Calculated properties

| Compound | Case | Functional | Remark | Mg 2p3/2 BE shift from the substrate signal [eV] |
|---|---|---|---|---|
| clean MgO(100) | surface Mg atom (bonded to H and 5 O; level with the adsorbate-free surface's top heavy atom; one of 2 alike) beside intact adsorbed SiH3(NiPr2), areal coverage of 0.71 per square nanometer | HSE06 ΔSCF on r2SCAN+rVV10 geometries | its lab check passed, but had no case like this | 0.48 |